{"compound": "Fm-3m lithium hydride (100)/F-43m copper(I) iodide (100)", "method": "r2SCAN+rVV10", "ideal work of separation (W_sep) [J/m2]": 0.45, "shortest film–substrate distance [angstrom]": 1.58, "interface dipole barrier [eV]": -1.67}
{"compound": "P63/mmc strontium(10-11)/P-4m2 Si3Ge(210) [diamond structure (310)]", "method": "r2SCAN+rVV10", "shortest film–substrate distance [angstrom]": 2.92, "interface dipole barrier [eV]": -2.24}
{"compound": "Sb substituting for Si at the NiSi(100)/Si(111) interface", "system": "1.3×10¹⁴ per cm²", "method": "HSE06", "remark": "an idealized interface; the same calculation in r2SCAN failed its lab check", "Schottky barrier height for electrons [eV]": 0.44, "hole barrier height [eV]": 0.71}
{"compound": "MoSi2 on Si(111), with segregated Se", "method": "r2SCAN", "interface energy [J/m2]": 1.58}
{"compound": "Pm-3m potassium tantalate (110)/Fm-3m thulium nitride (100)", "method": "r2SCAN+rVV10", "ideal work of separation (W_sep) [J/m2]": 0.85, "shortest film–substrate distance [angstrom]": 2.25, "interface dipole barrier [eV]": 0.25}
{"compound": "P substituting for Ge or Si at the interface of Ge grown on Si0.25Ge0.75(001)", "system": "0.79×10¹⁴ per cm²", "method": "r2SCAN", "remark": "the alloy is an ordered stand-in", "E_seg (relative to bulk Si0.25Ge0.75) [eV]": 0.00, "ΔE_seg (bulk Ge → interface) [eV]": -0.02}
{"compound": "Fm-3m gold(111)/I4/mcm pentatantalum trisilicide (110)", "method": "r2SCAN+rVV10", "ideal work of separation (W_sep) [J/m2]": 3.56, "shortest film–substrate distance [angstrom]": 2.47, "contact potential Vc [eV]": 1.05}
{"compound": "BO0.6N0.6/1L tungsten disulfide heterojunction", "method": "r2SCAN", "remark": "a learned potential made the glass; this method failed its lab check", "gate insulator density ρ_ins [g/cm3]": 1.727, "high-frequency dielectric constant of the insulator": 2.635}
{"compound": "Sc3Pb/hafnium oxide interface", "method": "r2SCAN", "remark": "a learned potential made the glass; this method failed a lab check: effective work function on HfO₂", "metal gate effective work function [eV]": 3.273}
{"compound": "P-4m2 AlInAs2(100) [zincblende (110)] on Pnma lanthanum rhodate (001)", "method": "r2SCAN+rVV10 with HSE06 band edges", "valence band offset ΔEv (positive if lower in the substrate) [eV]": 1.18, "conduction band offset ΔEc (positive if lower in the substrate) [eV]": 0.44}
{"compound": "1L palladium diselenide in contact with hafnium nitride (100)", "method": "r2SCAN+rVV10 with HSE06 band edges", "remark": "the sheet didn't stay whole; this method failed a lab check: a barrier's change between two contacts, against spectra", "n-type SBH [eV]": 1.108, "p-type SBH [eV]": 1.137}
{"compound": "C2/c niobium pentoxide (111) on Fm-3m calcium telluride (100)", "method": "r2SCAN+rVV10 with HSE06 band edges", "valence band offset ΔEv (positive if lower in the substrate) [eV]": -3.86, "conduction band offset ΔEc (positive if lower in the substrate) [eV]": -1.78}
{"compound": "Pmc21 ScAlN2(100) [wurtzite (11-20)] on P-4m2 HgCdTe2(100) [zincblende (110)]", "method": "r2SCAN+rVV10", "ideal work of separation (W_sep) [J/m2]": 0.75, "shortest film–substrate distance [angstrom]": 2.17, "interface dipole barrier [eV]": -1.81}
{"compound": "bismuth replacing silicon at the interface between NiSi2(110) and Si(110)", "system": "1.59×10¹⁴ per cm²", "method": "r2SCAN", "remark": "an idealized interface; this method failed its lab check", "energy for Si-site substitution in the NiSi2 interior with respect to the main interfacial site [eV]": 1.70}
{"compound": "Cmcm niobium monoboride (010)/R-3m yttrium oxyfluoride (0001)", "method": "r2SCAN+rVV10", "remark": "this method failed a lab check: work of separation", "ideal work of separation (W_sep) [J/m2]": 1.09}
{"compound": "Nb3Mo on amorphous HfO2", "method": "r2SCAN", "remark": "a learned potential made the glass", "metal work function after separation from the dielectric [eV]": 3.842, "unrelaxed W_sep [J/m2]": 3.044}